Simulation summary

With DFT-PBEsol, we obtain for CoNi₃Pt₃ [#8] an electronic density of states near the Fermi level (within about 0.4 eV) of 1.307 states/eV per atom, a spin polarization around the Fermi energy of -54.95 % and a maximum local spin moment of 1.902 Bohr magnetons. Calculations on Bi₂CaNbO₈ [#65] with DFT-PBEsol yield an electronic density of states near the Fermi level (within about 0.4 eV) of 0.164 states/eV per atom. Calculations on C-site S (SC) in tetragonal C₂Y (3.12% S) with HISS yield an electronic density of states near the Fermi level (within about 0.4 eV) of 0.211 states/eV per atom. Calculations on a neutral Sc-on-Zr antisite defect (ScZr) in Sb₂Sc₃Zr [#115] (24-atom cell) with MVS yield an electronic density of states near the Fermi level (within about 0.4 eV) of 0.749 states/eV per atom. Calculations on Mn3Fe2Si3 [P63/mcm] with optB88-vdW yield an electronic density of states near the Fermi level (within about 0.4 eV) of 0.901 states/eV per atom, a spin polarization around the Fermi energy of -32.61 % and a maximum local spin moment of 2.690 Bohr magnetons. Calculations on Co-site Zn (ZnCo) (next to 8 Co and 4 Pd) in Co₅Pd₃ [#139] (1 in 20) with DFT (r2SCAN) yield an electronic density of states near the Fermi level (within about 0.4 eV) of 0.867 states/eV per atom, a spin polarization around the Fermi energy of -69.83 %, a total spin magnetic moment of the cell of 40.44 Bohr magnetons and a maximum local spin moment of 2.051 Bohr magnetons. With DFT-PBEsol, we obtain for a neutral Bi-on-Sb antisite defect (BiSb) in BiSbZr₆ [#200] (32-atom cell) an electronic density of states near the Fermi level (within about 0.4 eV) of 1.306 states/eV per atom. With DFT-PBEsol, we obtain for Zn-site Cd (CdZn) in Pd₂ScZn₃ [#191] (1 in 18) an electronic density of states near the Fermi level (within about 0.4 eV) of 0.544 states/eV per atom.